Simulation summary

Compound, Space group, Method, Result, lab value
TlVO3 (thallium metavanadate), Pbcm, r2SCAN, density 6.05 g/cm3; signed distance to the hull of all other phases (positive above) 2 meV/atom; cohesive energy (E_coh) 5.16 eV atom⁻¹, density = 6.09 g/cm³ (290 K)
MgTa2C, P-3m1, r2SCAN, density 10.53 g/cm3; signed distance to the hull of all other phases (positive above) 90 meV/atom; cohesive energy (E_coh) 6.74 eV atom⁻¹; electronic DOS g(EF) 0.29 per eV per atom, -
EuAl3, P63/mmc, r2SCAN, density 4.71 g/cm3; signed distance to the hull of all other phases (positive above) 9 meV/atom; cohesive energy (E_coh) 3.59 eV atom⁻¹; electronic DOS g(EF) 0.48 per eV per atom, -
Cs3IrSn12, Fm-3, r2SCAN+rVV10, density 5.34 g/cm3; signed distance to the hull of all other phases (positive above) 129 meV/atom; cohesive energy (E_coh) 3.36 eV atom⁻¹, -
Zr6Au3C4, R-3m, r2SCAN, density 9.45 g/cm3; cohesive energy (E_coh) 6.61 eV atom⁻¹; electronic DOS g(EF) 0.37 per eV per atom, -
Pd5B2, C2/c, PBEsol, density 10.82 g/cm3; signed distance to the hull of all other phases (positive above) -5 meV/atom; electronic DOS g(EF) 0.33 per eV per atom, density = 10.684 g/cm³ (X-ray)
Ga3BN4, Cm, r2SCAN, density 5.77 g/cm3; signed distance to the hull of all other phases (positive above) 271 meV/atom; cohesive energy (E_coh) 4.80 eV atom⁻¹, -
Rh3Pd2Be3, P4/mmm, LDA, density 10.18 g/cm3; electronic DOS g(EF) 0.71 per eV per atom, -
ZnGa2GeAsP3, P212121, r2SCAN, density 4.47 g/cm3; signed distance to the hull of all other phases (positive above) 6 meV/atom; cohesive energy (E_coh) 3.39 eV atom⁻¹, -
NaMgTaIr, P4/nmm, r2SCAN, density 8.30 g/cm3; signed distance to the hull of all other phases (positive above) 54 meV/atom; cohesive energy (E_coh) 4.80 eV atom⁻¹; electronic DOS g(EF) 0.41 per eV per atom, -
CsNb5W4Si18N36, Amm2, r2SCAN, density 4.48 g/cm3; signed distance to the hull of all other phases (positive above) 37 meV/atom; cohesive energy (E_coh) 6.17 eV atom⁻¹; electronic DOS g(EF) 0.10 per eV per atom, -
Ti2TcPd5, Pmmm, r2SCAN, density 10.22 g/cm3; signed distance to the hull of all other phases (positive above) 107 meV/atom; cohesive energy (E_coh) 5.01 eV atom⁻¹; electronic DOS g(EF) 0.74 per eV per atom, -
Ca3Ni2GeSi3O15, P-1, r2SCAN, density 4.10 g/cm3; signed distance to the hull of all other phases (positive above) 58 meV/atom; cohesive energy (E_coh) 5.61 eV atom⁻¹, -
Zr2Mn3Al9, Cmcm, r2SCAN, density 4.41 g/cm3; signed distance to the hull of all other phases (positive above) 90 meV/atom; cohesive energy (E_coh) 4.17 eV atom⁻¹; electronic DOS g(EF) 0.46 per eV per atom, -
RbGe4Nb16Te16, C2/m, r2SCAN+rVV10, density 6.42 g/cm3; signed distance to the hull of all other phases (positive above) -11 meV/atom; cohesive energy (E_coh) 5.10 eV atom⁻¹; electronic DOS g(EF) 0.11 per eV per atom, -
MgCdBe2S4, Pc, r2SCAN+rVV10, density 3.18 g/cm3; signed distance to the hull of all other phases (positive above) 45 meV/atom; cohesive energy (E_coh) 4.09 eV atom⁻¹, -